With r²SCAN, we obtain for an O atom (neighbours Ga at 1.87 Å (which has 4 O), Ga at 1.90 Å (4 O), Ga at 1.92 Å (4 O); 2.81 Å from the defect) at an O vacancy (charge 0; the missing O was bonded to 3 Ga; nearest metals Ga at 1.5 Å, Ga at 1.6 Å, Ga at 2.2 Å, Ga at 3.4 Å and Ga at 3.5 Å) in amorphous Ga₂O₃ (remark: such values missed their lab check; a learned potential made the glass) a ¹⁷O NMR quadrupolar coupling parameter C_Q of 5.77 MHz and an electric-field-gradient (EFG) asymmetry η of 0.61.
Calculations on interstitial O at the asymmetric 52.2° grain boundary (3 -4 0)/(2 -11 10) (Σ75) in fcc Ir (site ranked 42 of 132 from the most stable by a learned potential, 0.9 solute atoms per nm²) with LAK + Landauer transport (remark: the same calculation in r2SCAN missed its lab check on pure metals' clean boundaries) yield a ΔRA relative to the clean boundary of 0.051 fΩ m², an area-normalized resistance of 0.666 fΩ m², a R̄ (incident from (3 -4 0) grain) of 57.4 %, a R̄ (incident from (2 -11 10) grain) of 56.7 % and an area-normalized Landauer conductance of 0.8554 ×10¹⁵ S/m².
Calculations on gaseous C2H6 (name: ethane) with CCSD(T)//ωB97X-D3(BJ) yield a vertical IE of 12.71 eV and an adiabatic ionization potential of 11.46 eV.
With DD-r2SCAN, we obtain for nickel on the hafnium site (Ni_Hf) in monoclinic HfO₂ (space group P2₁/c) (net spin 2 μB at charge 0 and 1 μB at charge -1) (remark: the spin is unsure; a lower electronic state was found; the carrier changes its orbital on the way; the host also self-traps holes; such barriers missed their lab check, and real ones can be far lower) an activation barrier for capture of a hole at charge -1, Marcus model of 0.01 eV.
With DFT-LDA, we obtain for monoclinic (P21/c) ZrO₂ where La and Si occupy 12.5% and 6.25% of the cation sites and compensating vacancies occupy 3.12% of the O sites (stress-free, one quasi-random Zr26La4Si2O62 cell) a mean strain-clamped static permittivity, electronic plus ionic of 20.2, a minimum principal value of the static relative permittivity tensor at fixed strain of 18.0, an intermediate principal static dielectric constant at constant strain of 20.3 and a highest principal static k value at fixed strain of 22.3.
With rev-vdW-DF2, we obtain for SiH2Br adsorbed on Mo(110) (remark: this method missed its lab check; some starts fell apart, so it may be short-lived) a formation energy relative to SiH₄(g), HBr(g) and H₂(g) of -2.99 eV.
Calculations on the aqueous oxidation of the Si-Si bond of SiH(OH)2-SiH3 (a cluster model of silicon) by H2O2 (3 further explicit waters, etchant at 1 mol/L, an alternative to the lowest path found, multistep oxidation) with ωB97M-V/SMD//B3LYP-D4 (remark: this method missed its lab check) yield a largest free energy barrier at 25 °C measured from the reactants or any preceding minimum of 98.7 kJ/mol.
Calculations on an O vacancy in amorphous InGaZnO4 of low density (5.53 g/cm³) (168-atom sample no. 1) with HSE (remark: a learned potential made the glass; not checked against measurements; the RPA puts such levels lower in energy) yield a (+2/0) charge transition level below the conduction band minimum, between the most stable site of each charge state of -0.06 eV.
Calculations on an In atom (bonded to 6 O; to 5 O without the defect; 2.66 Å from the defect) at interstitial H (charge -1; as H on metal; nearest metals Ga at 1.7 Å, In at 2.0 Å, In at 2.7 Å, Ga at 3.0 Å and In at 3.6 Å) in indium gallium oxide (amorphous, 1 In per 1 Ga) with HSE06 on r2SCAN geometries (remark: such values missed their lab check, which had only other elements; a learned potential made the glass; usually not the lowest form at this charge) yield a ¹¹⁵In quadrupolar coupling constant C_Q of -189 MHz.
Calculations on the second transition state in the aqueous oxidation of the Si-Si bond of Si(OH)3-SiH3 (a cluster model of silicon) by HO2⁻ (2 further explicit waters, etchant at 1 mol/L, multistep oxidation; at this point: Si-O forms, Si-Si breaks, O-O breaks and H transfer) with ωB97M-V/SMD//B3LYP-D4 yield a Si-Si WBO (bond to leaving group) of 0.60, an IAO charge on the central Si atom of 1.65 e and an IAO charge on the leaving Si of 0.24 e.
With r2SCAN ΔSCF on r2SCAN+rVV10 geometries, we obtain for a Co atom (in C5H5Co; bonded to 5 C, and to 2 Si and 2 Ti of the surface) of reacted CoCp(CO)2 (split into C5H5Co (on Si and Ti), CO (on Ti) and CO (on Si and Ti)) on clean C54-TiSi₂(001) slab (coverage 0.64 per nm²) (remark: its lab check passed, but had no case like this; the thin slab distorts; the surface is metastable, as it has a lower form; its calibration, in a metal, may not carry over; other products may be lower; less sure for a transition metal in a compound) an E_B(Co 2p3/2) (E_F = 0, calibrated to one experimental line) of 778.55 eV.
With transition-state theory with Eckart tunneling on PBE0-D3(BJ)//ωB97X-D3(BJ), we obtain for the protonolysis reaction TiI₄(g) + H₂O₂(g) → Ti(OOH)I₃(g) + HI(g) (remark: the same calculation in ωB97M-V missed its lab check on rates) a log10 of the high-pressure-limit rate constant (cm³ molecule⁻¹ s⁻¹) at 100 °C of -14.7, a log10 of the high-pressure-limit rate constant (cm³ molecule⁻¹ s⁻¹) at 200 °C of -14.6, a log10 of the high-pressure-limit rate constant (cm³ molecule⁻¹ s⁻¹) at 300 °C of -14.5 and a log10 of the high-pressure-limit rate constant (cm³ molecule⁻¹ s⁻¹) at 400 °C of -14.4.
With RPBE//r2SCAN+rVV10, we obtain for the reaction N-H* + N-GaMe2* → (N)2GaMe* + CH4 (later ligand exchange; following N-H* + GaMe3 → N-GaMe2* + CH4; the grafted Ga is bonded to one N and one NH2 of the surface) on GaN(10-10), with one NH2 on each top Ga and one H on each top N (0.99 nm² cell) (remark: r2SCAN+rVV10 missed its lab check on barriers; a lower path may exist; other bonds change too) a reverse activation energy from the adsorbed products of 1.63 eV.
With r²SCAN, we obtain for dissolved Ti in CuAl2 (space group I4/mcm) (rich limits set by the pure elements or spontaneous vacancies, ignoring other compounds) (remark: this method missed its lab check) an equilibrium activation energy for diffusion by the Al vacancy mechanism, relative to its most stable site (Cu-rich limit) of 1.74 eV and an equilibrium E_a for Al-vacancy-assisted diffusion from the ground-state site, Al-rich of 1.98 eV.
With r²SCAN, we obtain for a Zn atom (bonded to 4 O; 2.67 Å from the defect) at interstitial H (charge -1; as a hydroxyl; nearest metals In at 2.6 Å, In at 2.6 Å, Zn at 2.7 Å, In at 2.7 Å and In at 2.9 Å) in amorphous In-Zn oxide (In:Zn = 1:1) (remark: not checked against measurements; a learned potential made the glass; it may ionize in a larger cell; metals trap two of the electrons, and in HSE06 such forms are almost never as stable as charge +1; without the cell's charged background, about 0.2 eV higher per unit of positive charge; with the core hole its sign may differ) a Zn 1s XPS binding energy shift (initial-state approximation) referenced to the mean of all Zn sites in the defect-free film of 0.15 eV and an initial-state chemical shift of the Zn 1s XPS binding energy from the same atom's defect-free value of 0.06 eV.
Calculations on O vacancy in the vicinity of the a-In₃GaZn₂O₈/a-HfO₂ interface (1.2 Å into the amorphous In3GaZn2O8 from interface 1, total charge +1, reaction: H in the O vacancy → the vacancy + H on a nearby anion) with r²SCAN (remark: one path at one site in one model; the products have a lower arrangement; only H's modes are counted; not checked against measurements) yield a ΔE_ZPE‡ (forward, H) of -0.047 eV, a forward-barrier shift from zero-point motion with deuterium of -0.033 eV, a ΔZPE of the reverse barrier with hydrogen of -0.170 eV, a zero-point vibrational energy correction to the reverse activation barrier, deuterium isotope of -0.120 eV, a ZPE correction to the reaction energy (H) of 0.123 eV and a zero-point energy contribution to ΔE of reaction, with deuterium of 0.087 eV.